First-principles data

Within PBEsol, Zr2Mo2C3 (C2/m) is found to have a modulus of rigidity (G) of 114 GPa and an elastic modulus (E) of 291 GPa.
Zn17DyCa (R3m) was studied in r²SCAN, where its modulus of rigidity (G) equals 56 GPa and its elastic modulus (E) equals 139 GPa.
BeIr5Mg2B2 (P4/mbm) was studied in r²SCAN, where its modulus of rigidity (G) equals 115 GPa and its elastic modulus (E) equals 297 GPa.
Within r²SCAN, ottemannite (Sn2S3) is found to have a modulus of rigidity (G) of 15 GPa and an elastic modulus (E) of 36 GPa.
Within r²SCAN, Ba7Ru4O15Br2 (R-3m) is found to have a modulus of rigidity (G) of 28 GPa and an elastic modulus (E) of 74 GPa.
ZnRu4P2 (Pnma) was studied in r²SCAN, where its modulus of rigidity (G) equals 95 GPa and its elastic modulus (E) equals 253 GPa.
Within r²SCAN, Ni5Co3 (Cmmm) is found to have a modulus of rigidity (G) of 77 GPa and an elastic modulus (E) of 207 GPa.
Al3Ru4Ti (Im-3m) was studied in r²SCAN, where its modulus of rigidity (G) equals 112 GPa and its elastic modulus (E) equals 287 GPa.
Within r2SCAN+rVV10, BiSn2Ga (R3m) is found to have a modulus of rigidity (G) of 23 GPa and an elastic modulus (E) of 59 GPa.
Within r²SCAN, Gd2SiI2 (P-3m1) is found to have a modulus of rigidity (G) of 11 GPa and an elastic modulus (E) of 27 GPa.
GaTa4C3 (P63/mmc) was studied in r²SCAN, where its modulus of rigidity (G) equals 158 GPa and its elastic modulus (E) equals 392 GPa.
Within PBEsol, Rh3Ni3Ta2 (Pmmm) is found to have a modulus of rigidity (G) of 130 GPa and an elastic modulus (E) of 336 GPa.